Calculated properties

We ran DFT-r2SCAN on B at the Si position neighboring O at the C position in 4H-carborundum (4H polytype, charge +1, Cs symmetry, atom: the defect's B, with 3 C as neighbours) and found that its ω_E (stiffest axis, all other atoms clamped) is 757 cm⁻¹, its ν̃_E (intermediate-stiffness axis, all other atoms fixed) is 750 cm⁻¹ and its lowest vibrational wavenumber from the single-atom partial Hessian (all other atoms frozen) is 623 cm⁻¹.